Computed values

GAM run on monoclinic Ga2S3 in Cc, Sb substituting for Ga (site 1 of 2), 1 in 24 (remark: doubtful: it includes the strain energy of another functional's geometry) finished: substitution energy = 2.00 eV
OFR2 run on La2NiN2 in I4/mmm (remark: doubtful: the average over energy may be far from the value at the Fermi level itself, and can even change the other way) finished: density of states within about 0.4 eV of the Fermi level = 0.405 states/eV per atom
r2SCAN+rVV10 run on TlMnCl3 in Pnma finished: net magnetic moment = 1.00 μB per atom
r²SCAN run on BaRh2Zn in R3m, (11-20) surface plane, 6.6 Å film finished: density of states within about 0.2 eV of the Fermi level = 0.994 states/eV per atom
r2SCAN+rVV10 run on Tl2HgSe2 in Pbam finished: volume = 29.7 Å³ per atom
PET-OMAD-S (machine-learned potential) run on Hf5Nb4C6 in P1 finished: transverse speed of sound in a polycrystal = 2.978 km/s, elastic Debye temperature = 412.6 K
MACE-MPA-0 (machine-learned potential) run on Pt5PdAg2 in C2/m, neutral Pd vacancy, 32-atom cell, from the pure elements finished: formation energy = 1.06 eV
TM run on Ta2WMo5 in Fmmm finished: density of states within about 0.4 eV of the Fermi level = 0.486 states/eV per atom